We ran r2SCAN+rVV10 on CsI8In2K (R-3, #148) and found that its me* (∥ ab) is 0.53 m₀ and its electron effective mass along c is 1.5 m₀.
We ran r2SCAN shifted to the HSE06 gap on NbNd3O7 (Pnma, #62) (remark: 4f levels left out) and found that its photon energy at which the direct absorption coefficient reaches 1 μm⁻¹ is 4.75 eV, its calculated onset–gap separation (E_onset − E_gap) is 0.27 eV, its photon energy at which the direct absorption coefficient reaches 10 μm⁻¹ is 5.22 eV, its α_direct at λ = 589 nm is 0.00 per μm and its ideal solar cell efficiency η (thickness L = 0.5 μm, direct absorption) is 0.0 %.
When BiRh2Sc (Fm-3m, #225) is calculated with r²SCAN, the average QTAIM atomic volume of Sc is 10.4 Å3, the average QTAIM atomic volume of Rh is 19.6 Å3 and the average QTAIM atomic volume of Bi is 20.6 Å3.
When CsBeF3 (Pnma) is calculated with r²SCAN, the electron density-of-states effective mass is 0.53 m₀, the effective density of states in the conduction band at room temperature is 9.7e+18 cm⁻³, the CB1–CB2 separation is 0.98 eV, the effective mass (holes) is 10 m₀, the density-of-states mass md* for holes is 18 m₀ and the effective density of states in the valence band at room temperature is 1.9e+21 cm⁻³.
When Cl6CsTl2U (R3, #146) is calculated with r2SCAN+U, the E_form is -1.83 eV/atom.
When Ba5Fe4La2O15Sr (Cc, #9) is calculated with r2SCAN+U, the zz component of the Sr electric-field-gradient tensor in its principal axis system is -4.79 ×10²¹ V/m², the Sr quadrupolar asymmetry parameter ηQ is 0.53, the magnitude of CQ(Sr) is 35.3 MHz and the highest Sr NQR frequency is 5.75 MHz.
We ran r²SCAN on Ba5(AsO4)3S (P21/m) and found that its stiffness coefficient c44 is 22.5 GPa, its stiffness coefficient c55 is 27.7 GPa, its stiffness coefficient c66 is 27.9 GPa, its stiffness coefficient c15 is 2.0 GPa, its stiffness coefficient c25 is 0.1 GPa and its stiffness coefficient c35 is -0.6 GPa.
When Ca3MgSi2O8 (C2/c) is calculated with r²SCAN, the electron effective mass me* at 3° from a is 0.48 m₀, the effective electron mass in the b direction is 0.50 m₀ and the effective mass of electrons at an angle of 3° to the normal of the ab plane is 0.56 m₀.
We ran r²SCAN on AmFrN3O11 (R-3c, #167) and found that its hull distance is 0.0 meV/atom, its crystallographic density Dx is 4.21 g cm⁻³ and its E_form (SOC) is -1.083 eV/atom.
We ran r²SCAN on As2GaSc6 (P-62m, #189) and found that its saturation magnetic polarisation Js is 0.38 T and its spin polarization of the density of states at the Fermi level is -56 %.
We ran r2SCAN+rVV10 on Ce3I3Ir (I4132, #214) and found that its number of 5d electrons per cerium atom in filled states is 2.1, its EF-referenced center of mass of the occupied Ce 5d partial DOS is -2.80 eV, its number of 4f electrons per cerium atom in filled states is 1.2, its EF-referenced center of mass of the occupied Ce 4f partial DOS is -0.47 eV, its number of 5d electrons per iridium atom in filled states is 7.9 and its EF-referenced center of mass of the occupied Ir 5d partial DOS is -2.88 eV.
We ran r²SCAN on ordered YIn0.75Ga0.25 (P4/mmm, #123) and found that its volume is 25.5 Å^3/atom.